First-principles data

Within r2SCAN ΔSCF on r2SCAN+rVV10 geometries, a Ga atom (in CH3Ga; bonded to C, and to 3 O of the surface) of the adsorbed product of the step O-H* + O-GaMe2* → (O)2GaMe* + CH4 (earlier: GaMe3 binds at O-H and loses Me as CH4) on hydroxyl-terminated α-Al₂O₃(0001) at a bridging OH coverage of 15.3 nm⁻² (coverage 0.73 per nm²) (remark: its lab check passed, but had no case like this; its calibration, in a metal, may not carry over; the product may have lower forms) is found to have an EB(Ga 2p3/2) (adsorbate-free surface E_vac = 0, calibrated to one experimental line) of 1121.21 eV.

A surface Ga atom (bonded to 3 As, and to O of the adsorbate; 0.4 Å below the adsorbate-free surface's top heavy atom; one of 2 alike) beside intact adsorbed O3 on bare (110) face of GaAs (coverage 0.74 per nm²) was studied in HSE06 ΔSCF on r2SCAN+rVV10 geometries (remark: its lab check passed, but had no case like this; its calibration, in a metal, may not carry over; at best metastable, as a reacted form is lower; a bond of the surface opens), where its EB(Ga 2p3/2) (adsorbate-free surface E_vac = 0, calibrated to one experimental line) equals 1122.14 eV.

Within HSE06 ΔSCF on r2SCAN+rVV10 geometries, a surface Ga atom (bonded to 4 N, and to Al of the adsorbate; 1.1 Å below the adsorbate-free surface's top heavy atom) beside reacted AlEt3 (split into C2H5Al (on Ga and N) and 2 × C2H5 (on Ga)) on bare GaN(10-10) (coverage 1.01 per nm²) (remark: its lab check passed, but had no case like this; its calibration, in a metal, may not carry over; other products may be lower) is found to have an EB(Ga 2p3/2) (adsorbate-free surface E_vac = 0, calibrated to one experimental line) of 1121.73 eV.

A Ga atom (in C4H10GaO3; bonded to 2 C, and to O of the surface) of the adsorbed product of the step O-GaEt2* + O3 → O-GaEt(CH2CH2-OOOH)* (earlier: GaEt3 binds at O-H and loses Et as C2H6) on silanol-terminated SiO₂ (α-cristobalite, (101) face) with 4.9 single ≡Si–OH sites per nm² (coverage 0.61 per nm²) was studied in r2SCAN ΔSCF on r2SCAN+rVV10 geometries (remark: its lab check passed, but had no case like this; its calibration, in a metal, may not carry over; the product may have lower forms), where its EB(Ga 2p3/2) (adsorbate-free surface E_vac = 0, calibrated to one experimental line) equals 1122.90 eV.